NbSbO5 [Cmcm]
functional: HSE
calculated band gap: 4.1 eV